With DFT (r2SCAN), we obtain for Sr2HoOsO6 (space group I4/m) (remark: 4f moments left out) a total magnetic moment per atom of 0.00 μB per atom.